Computed values

unsupported 8-cation-layer (011) slab cleaved from ferroelectric o-HfO2 (Pca21), polar c axis, 1×2 supercell, 3 F⁻ adsorbed on the positive surface and as many O replaced by F on the negative surface per 74 Å² cell
functional: PBEsol on r²SCAN+rVV10 geometries
remark: not checked against measurements; includes the effect of the field from its faces' net charge; the bare film is only metastable; it may have no barrier to the lower form; only metastable
ΔE_rxn per surface charge pair for bare slab + HF → modified slab + H2O: -3.129 eV